First-principles data

According to PBEsol, Al₂AsP [P6̄m2, hexagonal] (3/3 SL) has a Debye temperature (elastic) of 436.6 K.
At the r2SCAN level, NiPdAl [P4/nbm] (2 + 2 superlattice) shows a density of 7.904 g/cm³, an average distance from each atom to its closest neighbor of 2.446 Å, a cell parameter a of 5.610 Å, a c-axis length of 10.26 Å, a mean Pd–neighbor distance (15 nearest neighbors) of 2.897 Å and a mean Ni–neighbor distance (15 nearest neighbors) of 2.802 Å.
According to PBEsol, Sc2MnFeCoAl [P21/m] (1 + 1 superlattice) has an electronic DOS in a window of about ±0.4 eV centered on the Fermi energy of 0.959 states/eV per atom, a spin polarization near EF of -6.05 % and a largest single-site spin moment (m_max) of 1.595 Bohr magnetons.
At the HSE06+D3 level, a two-dimensional crystal of boron monoselenide (bilayer, one layer rotated by 180°, Se at the hollow site) shows an E_vac − E_VBM of 6.0 eV.